crystal	case	theory	remark	workfunction [eV]
ZrSnSe4	sheet, -1% uniaxial strain along a shortest lattice vector	WC	-	5.9
TiSeTe	freestanding sheet	DFT-PBE	doubtful	5.0